DFT (r2SCAN) predicts that Hf3CdB4 in P3m1 has a shear strain at peak stress of 4 % and a theoretical shear strength of the (001) planes in the a direction of 2.6 GPa.